First-principles data

Task: estimate the DFT (r2SCAN) result for BaScP₂O₈ [No. 164].
Answer: saturation magnetization 0.065 T and spin polarization of the density of states at the Fermi level -98 %

Q: What does DFT (r2SCAN) give for BiRh₂Y₅ [No. 140]?
A: The saturation magnetization is 0.024 T and the spin polarization of the density of states at the Fermi level is -4 %.